Simulation summary

GaN (P63mc) at a doping level of 2.7×10²¹ cm⁻³ (6.25% substitution of Ga by Pb) (periodic dopants in charge state q = 0, undoped lattice parameters from r2SCAN, w/o SOC) was studied in r²SCAN (remark: not checked against measurements; its carriers are neither clearly free nor bound), where its magnetic moment per dopant atom equals 0.61 Bohr magnetons, its local magnetic moment of Pb equals 0.13 Bohr magnetons and its spin moment on the atoms adjacent to Pb equals 0.38 Bohr magnetons.

Within ωB97M-V//r2SCAN+rVV10, the reaction Ga* + F* + Ga(NMe2)3(g) → Ga(NMe2)* + GaF(NMe2)2(g) at a top Ga atom (originally bonded to 6 F) on six-coordinated surface site of GaF3(01-12) (surface area of 2.01 nm² per cell) (remark: not checked against measurements; a state may be metastable) is found to have a reaction energy of ligand uptake of -0.55 eV.